First-principles data

Compound, Space group, Case, Method, Remark, Result
Mo2SeS3, -, "free-standing 2D crystal, +1.6% biaxial strain in its plane", PET-OMat-S+D3(BJ) (machine-learned potential), -, E_strain 6.785 meV per atom; mean normal membrane stress (tension positive) 2.293 N/m
GeSi2N4, "Imma, no. 74", -0.8% biaxial strain in the (001) plane, MACE-MPA-0 (machine-learned potential), -, E_strain 2.131 meV per atom; mean biaxial stress (tension positive) -4.773 GPa
SnSi4C5, "P3m1, no. 156", -1.2% biaxial strain in the (0001) plane, PET-OMat-S (machine-learned potential), -, E_strain 4.996 meV per atom; mean biaxial stress (tension positive) -5.817 GPa
SnGeSi2O8, "C2, no. 5", "+3% biaxial strain in the (001) plane, other dimensions held", PET-MAD-S 1.6 (machine-learned potential), -, E_strain 3.274 meV per atom; mean biaxial stress (tension positive) 1.100 GPa
MgP2SnS6, -, "free-standing 2D crystal, -1.6% biaxial strain in its plane", PET-MAD-S 1.6 (machine-learned potential), -, E_strain 3.934 meV per atom; mean normal membrane stress (tension positive) -1.140 N/m
Hg4SSeTe2, "P3m1, no. 156", +0.8% uniaxial strain along [0001], Stillinger-Weber (force field), -, E_strain 0.320 meV per atom; tension-positive uniaxial stress 0.432 GPa
germanium nitride (Ge3N4), "I-43d, no. 220", "+2.4% uniaxial strain along [110], other dimensions held", MACE-MPA-0 (machine-learned potential), -, E_strain 6.828 meV per atom; tension-positive uniaxial stress 7.680 GPa
In4As3P, P-43m, +2.4% biaxial strain in the (001) plane, PET-OMat-S (machine-learned potential), -, E_strain 7.313 meV per atom; mean biaxial stress (tension positive) 1.664 GPa
intermetallic AuCuPd, "P2/m, no. 10", +1.2% shear strain between [100] and [010], MACE-MPA-0 (machine-learned potential), -, E_strain 0.401 meV per atom; shear stress 0.693 GPa
tantalum niobium carbide (TaNb3C3), "R3m, no. 160", "+1.5% biaxial strain in the (0001) plane, other dimensions held", MACE-MPA-0 (machine-learned potential), -, E_strain 11.29 meV per atom; mean biaxial stress (tension positive) 9.232 GPa
TiCo, Pm-3m, -4.5% biaxial strain in the (001) plane, MEAM (force field), -, E_strain 40.82 meV per atom; mean biaxial stress (tension positive) -8.047 GPa
Co2Ni2GeSi3, "Pm, no. 6", -0.5% biaxial strain in the (001) plane, GFN1-xTB (tight binding), -, E_strain 0.296 meV per atom; mean biaxial stress (tension positive) -0.911 GPa
scandium indium gallium nitride (Sc2In3GaN6), "Cm, no. 8", +1.2% biaxial strain in the (001) plane, PET-MAD-S 1.6 (machine-learned potential), -, E_strain 3.623 meV per atom; mean biaxial stress (tension positive) 3.996 GPa
intermetallic MnFe5, "P-3m1, no. 164", -1.5% biaxial strain in the (0001) plane, MACE-MPA-0 (machine-learned potential), -, E_strain 5.424 meV per atom; mean biaxial stress (tension positive) -5.069 GPa
Ge2Sn, P3m1, -1.5% biaxial strain in the (0001) plane, GFN1-xTB (tight binding), -, E_strain 4.189 meV per atom; mean biaxial stress (tension positive) -1.470 GPa
tetragonal zirconia, -, -1.2% biaxial strain in the (110) plane, GGA-PBE, -, E_strain 4.239 meV per atom; mean biaxial stress (tension positive) -4.657 GPa
α-GeTe, R3m, -1.5% biaxial strain in the (11-20) plane, SevenNet-0 (machine-learned potential), -, E_strain 2.312 meV per atom; mean biaxial stress (tension positive) -0.909 GPa
Ti4SeS7, -, "free-standing 2D crystal, +1.5% uniaxial strain along a shortest lattice vector, other dimensions held", GFN1-xTB (tight binding), "doubtful: the cells may differ in a second way, such as a distortion that only some of them made, so their differences needn't come from the stated change", "E_strain 1.245 meV per atom; σ2D (uniaxial, tensile positive) 0.767 N/m"
Mg2Cd2SeTe3, "Cm, no. 8", +1.6% uniaxial strain along [001], GGA-PBEsol, -, E_strain 0.846 meV per atom; tension-positive uniaxial stress 0.581 GPa
Zn8Se7Te, "R3m, no. 160", -0.75% uniaxial strain along [0001], Stillinger-Weber (force field), -, E_strain 0.331 meV per atom; tension-positive uniaxial stress -0.595 GPa
NbOBrI, -, "free-standing 2D crystal, +0.75% biaxial strain in its plane", MACE-MPA-0 (machine-learned potential), -, E_strain 1.180 meV per atom; mean normal membrane stress (tension positive) 0.681 N/m
intermetallic WMoNi2, "Pmm2, no. 25", +0.8% biaxial strain in the (100) plane, PET-OMat-S (machine-learned potential), -, E_strain 1.962 meV per atom; mean biaxial stress (tension positive) 3.046 GPa
platinum palladium nickel silicide (PtPd2NiSi4), "Pm, no. 6", "+2.4% biaxial strain in the (100) plane, other dimensions held", GGA-PBE, doubtful, E_strain 17.64 meV per atom
intermetallic SrZrPt2Bi2, "R3m, no. 160", +2.25% biaxial strain in the (0001) plane, PET-MAD-S 1.6 (machine-learned potential), -, E_strain 11.21 meV per atom; mean biaxial stress (tension positive) 3.008 GPa